Computed values

Compound	Symmetry	System	Functional	Computed band-gap energy [eV]	experimental value
tetragonal NiO	#131	+2% uniaxial strain along [100], other dimensions held	DFT (PBE)	0.00	unstrained NiO (phase not stated): band gap = 4.0 eV (bulk, approximate value)
monoclinic Si5GeN8	#9	-1% biaxial strain in the (001) plane	GLLB-SC	6.84	-